When TlTaS<sub>3</sub> (Pnma) (temperature: 300) is calculated with r2SCAN+rVV10, the largest principal value of the r2SCAN BTE lattice thermal conductivity tensor at 300 K is 3.21 W/mK, the Tr(κ<sub>L</sub>)/3 of the isotopically pure material at 300 K (BTE, r2SCAN functional) is 1.48 W/mK, the proportion of heat-carrying phonon scattering due to four-phonon interactions in an r2SCAN BTE calculation at 300 K is 17.0 %, the phonon MFP at 50% of cumulative κ<sub>L</sub> at 300 K from the Boltzmann transport equation with r2SCAN is 5.3 nm, the r2SCAN phonon thermal conductivity in the a direction at 300 K from Boltzmann transport theory is 0.65 W/mK and the κ<sub>ph</sub>(300 K) parallel to b from the Peierls–Boltzmann equation at the r²SCAN level is 3.21 W/mK. We ran Boltzmann transport with scattering in proportion to the density of states (r2SCAN's bands fitted to HSE06's, without spin-orbit coupling) on Ca<sub>2</sub>ReAgH<sub>6</sub> (Fm-3m) (temperature: 600, bands: hse06, doping: 21) and found that its thermoelectric power for 10²¹ electrons/cm³ at 600 K assuming a relaxation time inversely proportional to the density of states is -50 uV/K and its Seebeck coefficient at 600 K and a hole concentration of 10²¹ cm⁻³ with a scattering rate proportional to the density of states is 253 uV/K. We ran r2SCAN+rVV10 on Zn<sub>6</sub>(BF<sub>4</sub>)<sub>2</sub>As<sub>3</sub>F (P31m) and found that its enthalpy of formation is -1.82 eV/atom. We ran r²SCAN on CaGaB3O7 (Cmme) and found that its mean atomic volume is 8.8 Å³/atom. We ran r²SCAN on Zr<sub>4</sub>TiAlSi<sub>2</sub>N (C2/m) and found that its mass density is 5.62 g/cm^3, its decomposition energy ΔE<sub>d</sub> (compound minus competing phases) is 28 meV atom⁻¹, its E<sub>coh</sub> is 6.08 eV/atom and its density of states at the Fermi level is 0.49 per eV per atom. When Rb<sub>9</sub>In<sub>4</sub>As<sub>7</sub> (P-1) (temperature: 300) is calculated with r²SCAN, the largest principal value of the r2SCAN BTE lattice thermal conductivity tensor at 300 K is 0.37 W/mK, the Tr(κ<sub>L</sub>)/3 of the isotopically pure material at 300 K (BTE, r2SCAN functional) is 0.33 W/mK, the proportion of heat-carrying phonon scattering due to four-phonon interactions in an r2SCAN BTE calculation at 300 K is 18.6 %, the phonon MFP at 50% of cumulative κ<sub>L</sub> at 300 K from the Boltzmann transport equation with r2SCAN is 10.2 nm, the r2SCAN phonon thermal conductivity in the a direction at 300 K from Boltzmann transport theory is 0.35 W/mK and the κ<sub>ph</sub>(300 K) parallel to b from the Peierls–Boltzmann equation at the r²SCAN level is 0.29 W/mK. When InPSe₂S₂ (#5) is calculated with DD-r2SCANH with spin-orbit coupling, the computed band gap E<sub>g</sub> is 3.14 eV. When zinc blende CoN(211) surface is calculated with r2SCAN+rVV10, the E<sub>surf</sub> is 2.15 J m-2. We ran r2SCAN+rVV10, from the optical spectrum on Bi7Te (Pnnm) (wavelength: 633, thickness: 10) and found that its conduction-electron plasma energy is 1.33 eV. We ran r2SCAN+rVV10 on CdI2-type PdTe<sub>2</sub> and found that its mass density is 8.18 g/cm^3, its decomposition energy ΔE<sub>d</sub> (compound minus competing phases) is -52 meV atom⁻¹, its E<sub>coh</sub> is 3.50 eV/atom and its density of states at the Fermi level is 0.47 per eV per atom. In the lab, it shows a density of 8.33 g/cm³ (Cd(OH)2 (C6) type, single crystal, pycnometry). When PbSn<sub>2</sub>GeTe<sub>4</sub>(11-1) surface (Pm) is calculated with r2SCAN+rVV10 (remark: perhaps lowered by a distortion), the E<sub>surf</sub> is 0.37 J m-2. When Ca<sub>2</sub>PtO<sub>4</sub> (Pbam) (temperature: 300) is calculated with Boltzmann equation in PET-MAD, on a structure that the potential relaxed and DFT didn't, the κ<sub>C</sub>/(κ<sub>P</sub> + κ<sub>C</sub>) at 300 K (phonon BTE, ML potential) is 1.81 %, the four-phonon scattering rate normalized to the total rate for heat-carrying phonons at 300 K (BTE with MLP force constants) is 7.0 %, the MLIP-BTE mean free path Λ<sub>50</sub> at 50% thermal conductivity accumulation at 300 K is 42.0 nm, the BTE-calculated a-axis lattice thermal conductivity κ<sub>L</sub> at T = 300 K using a machine learning potential (MLP) is 7.81 W/mK, the BTE-calculated LTC along the b axis at 300 K using a machine-learning force field (MLFF) is 11.49 W/mK and the c-axis lattice thermal conductivity at 300 K from the Boltzmann transport equation with a machine-learned potential is 28.65 W/mK. We ran HSE on CuGe<sub>2</sub>P<sub>3</sub> (Cc) and found that its computed lowest direct bandgap is 1.09 eV. In experiments on CuGe2P3 (E1, F-43m), the optical gap is 0.9 eV (powder, 300 K, diffuse reflection). When Zr3TiSbTe3 (P-6m2) is calculated with r²SCAN, the largest site-resolved magnetic moment is 0.72 μ_B, the saturation magnetisation μ_0M_s is 0.00 T, the absolute value of the spin polarization at E<sub>F</sub> is 0.00 % and the magnetic energy difference ΔE = E<sub>other</sub> − E<sub>FM</sub> (lowest-energy other order) is -13 meV per magnetic atom. We ran r2SCAN+U on NiSeO4 (Cmcm) and found that its mass density is 4.77 g/cm^3. Experiment gives it a density of 4.808 g/cm³ (NiSO4 type, 298 K, X-ray density, X-ray powder diffraction). When CaNiCo<sub>2</sub>O<sub>6</sub> (Cmcm) is calculated with r²SCAN, the total magnetic moment per atom is 0.00 μB per atom. When TeO3 (R-3c) (temperature: 300, grain: 20) is calculated with Boltzmann equation in r2SCAN, the mean κ<sub>lat</sub> at T = 300 K obtained by solving the phonon Boltzmann equation with r2SCAN force constants is 59.92 W/mK, the 300 K lattice thermal conductivity (LTC) in the lowest-κ direction from r2SCAN Boltzmann transport calculations is 50.52 W/mK, the κ<sub>L</sub> anisotropy (max/min) at 300 K from the r²SCAN phonon BTE is 1.56, the r2SCAN Boltzmann-equation mean phonon linewidth relative to frequency at 300 K is 0.66 %, the coherence fraction κ<sub>C</sub>/(κ<sub>P</sub> + κ<sub>C</sub>) at 300 K from r2SCAN BTE calculations is 0.79 % and the r2SCAN orientationally averaged lattice thermal conductivity κ<sub>lat</sub> for 20 nm grains at 300 K is 12.4 W/mK. We ran r²SCAN on ZnAl<sub>2</sub>GeN<sub>4</sub> (Pmn2<sub>1</sub>) and found that its mass density is 4.73 g/cm^3, its decomposition energy ΔE<sub>d</sub> (compound minus competing phases) is -3 meV atom⁻¹ and its E<sub>coh</sub> is 4.95 eV/atom. We ran r²SCAN on ordered Ta<sub>0.5</sub>Nb<sub>0.5</sub>N (P-6m2) and found that its mean atomic volume is 10.8 Å³/atom. When Mg<sub>2</sub>FeSbO<sub>6</sub> (R3) is calculated with Boltzmann equation in r2SCAN+U, the coherence fraction κ<sub>C</sub>/κ<sub>L</sub> at 300 K (r2SCAN+U, BTE) is 2.00 % and the average phonon linewidth-to-frequency ratio at 300 K from the Boltzmann transport equation with r2SCAN+U is 1.20 %. We ran r²SCAN on Sc<sub>2</sub>WB<sub>6</sub> (P6<sub>3</sub>/mmc) and found that its total magnetic moment per atom is 0.00 μB per atom. When Cr<sub>2</sub>O<sub>3</sub> (R-3c) (wavelength: 193) is calculated with HSE06 with independent particles, the absorption coefficient α at λ = 193 nm from the HSE06 band structure is 50.69 per μm, the electronic dielectric constant ε<sub>∞</sub> (HSE06, IPA) is 4.79 and the Abbe number ν<sub>d</sub> calculated with HSE06 bands is 26.3. As measured, it has an electronic permittivity of 6.5 (square of refractive index). We ran r2SCAN+U on LiNi6O7 (R-3) and found that its G is 100 GPa and its Young's modulus (Y) is 254 GPa. When Zn<sub>4</sub>H<sub>2</sub>SeBr<sub>4</sub> (Cmc2<sub>1</sub>) is calculated with HSE, the total magnetic moment per atom is 0.00 μB per atom. We ran r²SCAN on MgBeMn<sub>2</sub>Ga<sub>4</sub>Mo<sub>3</sub>O<sub>16</sub> (P6<sub>3</sub>mc) and found that its phonon MFP at 50% of cumulative κ<sub>L</sub> at 300 K from the Boltzmann transport equation with r2SCAN is 54.1 nm and its proportion of heat-carrying phonon scattering due to four-phonon interactions in an r2SCAN BTE calculation at 300 K is 5.2 %. We ran rev-vdW-DF2 on CsBe<sub>2</sub>SbF<sub>8</sub> (P-3) and found that its enthalpy of formation is -2.95 eV/atom. We ran HSE on PbZrMoO<sub>6</sub> (R3m) and found that its computed lowest direct bandgap is 3.23 eV. We ran HSE on Ca<sub>2</sub>ScIn<sub>2</sub>GaO<sub>8</sub> (P2<sub>1</sub>/m) and found that its computed lowest direct bandgap is 4.57 eV and its decomposition energy ΔE<sub>d</sub> (compound minus competing phases) is 26 meV atom⁻¹. We ran r2SCAN+rVV10 on CsGaBi<sub>2</sub>Sb<sub>2</sub> (Pnma) and found that its enthalpy of formation is -0.30 eV/atom. We ran phonons at Γ and the response to a field (r2SCAN) on ordered AuIn<sub>0.5</sub>Ga<sub>0.5</sub>Te<sub>2</sub> (Pccm) and found that its AMSET input static dielectric constant ε<sub>0</sub> is 10.5 and its effective polar-mode energy E<sub>po</sub> is 19 meV. We ran r²SCAN on Zr2CCl2 (P-3m1) and found that its plasma frequency anisotropy ω<sub>p</sub>,mid/ω<sub>p</sub>,max along the principal axes is 1, its solar-weighted absorptance of a planar surface is 51 %, its light transmittance τ<sub>v</sub> of a layer of thickness 200 nm under daylight illumination is 10 %, its localized surface plasmon resonance quality factor −ε<sub>1</sub>/ε<sub>2</sub> at 555 nm is 0.00, its reflectance at 555 nm is 29 % and its absolute reflectance anisotropy between polarizations at 555 nm is 2 points. When Al<sub>2</sub>GeTe<sub>4</sub> (R-3m) is calculated with HSE06+D3, the mean atomic volume is 29.5 Å³/atom.